Computed values

crystal & case & method & remark & result \\
\hline
second intermediate in the aqueous cleavage of the In-O bond of [In(OH)3-OSi(OH)3]⁻ (a cluster model of a silicate of In) by H3PO4 & 3 further explicit waters, etchant at 1 mol/L, a path on which the metal first binds the new group; at this point: with the bond whole and a new group other than water on the metal & ωB97M-V/SMD//B3LYP-D4 & - & In-O Wiberg bond order (bond to the leaving group) 0.24; intrinsic atomic orbital charge on the central In 1.57 e; intrinsic atomic orbital charge on the leaving O -0.89 e \\
the first transition state in the aqueous cleavage of the In-O bond of In(OH)2(H2O)-OZn(OH)(H2O)2 (a cluster model of an oxide of In, Ga, Zn or Sn, such as IGZO or ITO) by F⁻ & 3 further explicit waters, etchant at 1 mol/L, a path on which the metal first binds the new group; at this point: In-F forms & ωB97M-V/SMD//B3LYP-D4 & - & In-O Wiberg bond order (bond to the leaving group) 0.45; intrinsic atomic orbital charge on the central In 1.57 e; intrinsic atomic orbital charge on the leaving O -1.04 e; In-F Wiberg bond order (forming bond) 0.08 \\
aqueous In(OH)2(H2O)-OGa(OH)2(H2O) & before any attack on the bond shown by the dash, its lowest tautomer has a proton moved & ωB97M-V/SMD//B3LYP-D4 & - & In-O Wiberg bond order (bond to the leaving group) 0.37; intrinsic atomic orbital charge on the central In 1.69 e; intrinsic atomic orbital charge on the leaving O -0.87 e; HOMO energy -10.788 eV; LUMO energy (may be a diffuse state) -0.016 eV \\
third intermediate in the aqueous cleavage of the In-O bond of [In(OH)3-OSi(OH)3]⁻ (a cluster model of a silicate of In) by HF2⁻ & 3 further explicit waters, etchant at 1 mol/L, a path on which the metal first binds the new group; at this point: with the bond whole and a new group other than water on the metal & ωB97M-V/SMD//B3LYP-D4 & continuum solvation is poor at so high a charge & In-O Wiberg bond order (bond to the leaving group) 0.18; intrinsic atomic orbital charge on the central In 1.54 e; intrinsic atomic orbital charge on the leaving O -0.89 e \\
second transition state for In–O bond cleavage in In(OH)2(H2O)-OIn(OH)2(H2O) (In2O3 cluster model) by NH3 in aqueous solution & 3 further explicit waters, etchant at 1 mol/L, a path on which the metal first binds the new group; at this point: In-O breaks & ωB97M-V/SMD//B3LYP-D4 & - & In-O Wiberg bond order (bond to the leaving group) 0.08; intrinsic atomic orbital charge on the central In 1.59 e; intrinsic atomic orbital charge on the leaving O -0.92 e \\
second saddle point on the path by which HF and H3O⁺ together cleave the In–O bond of the In2O3 model compound InF2(H2O)-OIn(OH)2(H2O) in water & 3 further explicit waters, etchant at 1 mol/L, its parts already together, a path on which the metal first binds the new group; at this point: In-O breaks & ωB97M-V/SMD//B3LYP-D4 & - & In-O Wiberg bond order (bond to the leaving group) 0.07; intrinsic atomic orbital charge on the central In 1.70 e; intrinsic atomic orbital charge on the leaving O -0.90 e \\
second transition state in the aqueous cleavage of the In-O bond of In(OH)2(H2O)-OGa(OH)2(H2O) (a cluster model of an oxide of In, Ga, Zn or Sn, such as IGZO or ITO) by HF with H3O⁺ & 3 further explicit waters, etchant at 1 mol/L, its parts already together, a path on which the metal first binds the new group; at this point: In-O breaks & ωB97M-V/SMD//B3LYP-D4 & - & In-O Wiberg bond order (bond to the leaving group) 0.08; intrinsic atomic orbital charge on the central In 1.70 e; intrinsic atomic orbital charge on the leaving O -0.88 e \\
the first transition state in the aqueous cleavage of the In-O bond of In(OH)2(H2O)-OSn(OH)3 (a cluster model of an oxide of In, Ga, Zn or Sn, such as IGZO or ITO) by oxalic acid & 3 further explicit waters, etchant at 1 mol/L, a path on which the metal first binds the new group; at this point: In-O forms & ωB97M-V/SMD//B3LYP-D4 & - & In-O Wiberg bond order (bond to the leaving group) 0.35; intrinsic atomic orbital charge on the central In 1.64 e; intrinsic atomic orbital charge on the leaving O -0.88 e; In-O Wiberg bond order (forming bond) 0.12 \\